| Formula | Symmetry | System | Theory | Remark | Result |
|---|---|---|---|---|---|
| Cd3ZnS3Te | P3m1 | -3% biaxial strain in the (0001) plane | Stillinger-Weber (force field) | - | lowest q = 0 optical phonon frequency ν$_{opt}$ (minus sign if imaginary) 46.33 cm-1 |
| VPd2Cu | P4/mmm | - | hybrid DFT (HSE06) | without LO-TO splitting | highest-frequency Γ mode without LO–TO splitting 264 cm-1 |
| Ge2S3Se | Pm | on the lattice of Hf2S3Se | r²SCAN+rVV10 | without LO-TO splitting | highest-frequency Γ mode without LO–TO splitting 339 cm-1 |
| Sc3AlN4 | Pmmn | - | PET-OMAD-S (machine-learned potential) | - | volume 10.5 Å³ per atom |